Task: estimate the r2SCAN+rVV10 result for one Kr atom in p-OSG (SiCOH) with 2 CH3 per 3 Si (cell composition Si27C18O45H54) (remark: not checked against measurements; the glass is a bond-switching model; in some cells what the saddle joins is unconfirmed, or a lower path may be missing, or the top is approximate, as no saddle converged).
Answer: median of ETS − E_gas for permeation over 5 cells (TS: highest point of the easiest path through the glass, gas: free-gas reference state) -0.11 eV, zero-point-corrected permeation barrier (maximum along the most favorable pathway through the glass, referenced to the isolated gas-phase species, median of 5 simulation cells) -0.11 eV, median percolation barrier for diffusion through 5 glass cells, each measured from its deepest site 0.11 eV and median ZPE-corrected diffusion barrier over 5 cells, from the most stable site to the highest point of the easiest path through the amorphous network 0.11 eV

Q: What does PBE0-D3(BJ) on r2SCAN+rVV10 geometries give for one Ne atom in amorphous SiO2 structure of typical density obtained via bond-switching moves (at the bottleneck of one simulation cell, within a ring of 7 Si and 7 O, centered 2.23 Å from the nearest atom of the unperturbed glass, shortest contact Ne···O 2.44 Å) (remark: the same calculation in r2SCAN+rVV10 missed its lab check on average over such films; the glass is a bond-switching model)?
A: The permeation barrier (highest point on the lowest-barrier path through the glass, relative to the free gas) is 0.41 eV and the ETS − E_min for diffusion (TS: highest point of the easiest path through the glass, min: lowest-energy site) is 0.50 eV.

Task: estimate the PBE0-D3(BJ) on r2SCAN+rVV10 geometries result for one He atom in carbon-doped oxide (SiCOH) with one CH3 for every three Si (amorphous Si30C10O55H30 model) (remark: not checked against measurements; the glass is a bond-switching model; in some cells the top is approximate, as no saddle converged, or what the saddle joins is unconfirmed).
Answer: median of ETS − E_gas for permeation over 5 cells (TS: highest point of the easiest path through the glass, gas: free-gas reference state) 0.11 eV and median percolation barrier for diffusion through 5 glass cells, each measured from its deepest site 0.16 eV

Q: What does r2SCAN on r2SCAN+rVV10 geometries give for one Kr atom in a-C:H with a hydrogen content of 36 at.% (simulation cell C96H54) (one amorphous cell, at the diffusion path's bottleneck, nearest atom 1.64 Å from its center in the gas-free matrix, minimum penetrant–matrix distance Kr–H 2.14 Å) (remark: not checked against measurements; the glass is a bond-switching model)?
A: The permeation barrier (highest point on the lowest-barrier path through the glass, relative to the free gas) is 2.70 eV and the ETS − E_min for diffusion (TS: highest point of the easiest path through the glass, min: lowest-energy site) is 2.79 eV.

Task: estimate the r2SCAN+rVV10 result for one He atom in amorphous SiCN:H dielectric whose H atomic fraction is 21% (represented by Si46N32C26H28) (remark: not checked against measurements; the glass is a bond-switching model).
Answer: median of ETS − E_gas for permeation over 5 cells (TS: highest point of the easiest path through the glass, gas: free-gas reference state) 0.63 eV, zero-point-corrected permeation barrier (maximum along the most favorable pathway through the glass, referenced to the isolated gas-phase species, median of 5 simulation cells) 0.69 eV, median percolation barrier for diffusion through 5 glass cells, each measured from its deepest site 0.65 eV and median ZPE-corrected diffusion barrier over 5 cells, from the most stable site to the highest point of the easiest path through the amorphous network 0.68 eV

Q: What does PBE0-D3(BJ) on r2SCAN+rVV10 geometries give for one H2O molecule in amorphous SiBCN with 8% H (modelled as Si28B24N54C8H10) (at one cell's bottleneck, in a ring of 4 Si, 5 B and 9 N atoms, centred 1.78 Å from the nearest atom of the undisturbed glass, closest contact O to H 1.86 Å) (remark: not checked against measurements; the glass is a bond-switching model; for the intact gas, which may also react with the glass; a lower path may be missing)?
A: The permeation barrier (highest point on the lowest-barrier path through the glass, relative to the free gas) is -0.13 eV and the ETS − E_min for diffusion (TS: highest point of the easiest path through the glass, min: lowest-energy site) is 0.70 eV.

Q: What does r2SCAN on r2SCAN+rVV10 geometries give for one He atom in TiO2 in non-crystalline form (at the bottleneck of one simulation cell, within a ring of 5 Ti and 5 O, centered 1.73 Å from the nearest atom of the unperturbed glass, shortest contact He···O 2.04 Å) (remark: not checked against measurements; a learned potential made the glass)?
A: The permeation barrier (highest point on the lowest-barrier path through the glass, relative to the free gas) is 1.31 eV and the ETS − E_min for diffusion (TS: highest point of the easiest path through the glass, min: lowest-energy site) is 1.13 eV.

Q: What does PBE0-D3(BJ) on r2SCAN+rVV10 geometries give for one CO molecule in a-SiO2 with OH:Si = 1:6 (Si36O75H6 cell) (in one cell's bottleneck window, ringed by 12 silicon and 12 oxygen atoms, centered 0.5 Å from the nearest atom of the unperturbed matrix, closest approach 2.50 Å between carbon and hydrogen) (remark: not checked against measurements; the glass is a bond-switching model; the top is approximate, as no saddle converged)?
A: The permeation barrier (highest point on the lowest-barrier path through the glass, relative to the free gas) is 0.65 eV and the ETS − E_min for diffusion (TS: highest point of the easiest path through the glass, min: lowest-energy site) is 0.96 eV.

Task: estimate the PBE0-D3(BJ) on r2SCAN+rVV10 geometries result for one HF molecule in Si32P4O74 model of phosphosilicate glass with one phosphorus atom per eight silicon atoms (one amorphous cell, at the diffusion path's bottleneck, nearest atom 2.12 Å from its center in the gas-free matrix, minimum penetrant–matrix distance H–O 1.96 Å) (remark: not checked against measurements; the glass is a bond-switching model; a lower path may be missing).
Answer: permeation barrier (highest point on the lowest-barrier path through the glass, relative to the free gas) 0.11 eV and ETS − E_min for diffusion (TS: highest point of the easiest path through the glass, min: lowest-energy site) 0.78 eV

Q: What does PBE0-D3(BJ) on r2SCAN+rVV10 geometries give for one HCl molecule in borophosphosilicate glass with three B and two P to 14 Si (modelled as Si28B6P4O75) (at one cell's bottleneck, in a ring of 5 Si, 1 B, 1 P and 7 O atoms, centred 2.22 Å from the nearest atom of the undisturbed glass, closest contact H to O 2.19 Å) (remark: not checked against measurements; the glass is a bond-switching model; for the intact gas, which may also react with the glass)?
A: The permeation barrier (highest point on the lowest-barrier path through the glass, relative to the free gas) is 1.02 eV and the ETS − E_min for diffusion (TS: highest point of the easiest path through the glass, min: lowest-energy site) is 1.53 eV.

Task: estimate the r2SCAN+rVV10 result for one CH4 molecule in hydrogenated amorphous silicon carbonitride (SiCN:H) with 39% H (modelled as Si36N22C28H54) (at one cell's bottleneck, centred 1.97 Å from the nearest atom of the undisturbed glass, closest contact H to H 1.70 Å) (remark: not checked against measurements; the glass is a bond-switching model).
Answer: permeation barrier (highest point on the lowest-barrier path through the glass, relative to the free gas) 0.69 eV, ETS − E_min for diffusion (TS: highest point of the easiest path through the glass, min: lowest-energy site) 0.89 eV and zero-point contribution to the permeation barrier 0.12 eV

Q: What does r2SCAN+rVV10 give for one H2 molecule in amorphous Al3O3N (at one cell's bottleneck, in a ring of 4 Al and 4 O atoms, centred 1.89 Å from the nearest atom of the undisturbed glass, closest contact H to O 1.96 Å) (remark: not checked against measurements; a learned potential made the glass; bonds of the glass change; for the intact gas, which may also react with the glass)?
A: The permeation barrier (highest point on the lowest-barrier path through the glass, relative to the free gas) is 2.42 eV, the ETS − E_min for diffusion (TS: highest point of the easiest path through the glass, min: lowest-energy site) is 2.09 eV and the zero-point contribution to the permeation barrier is 0.25 eV.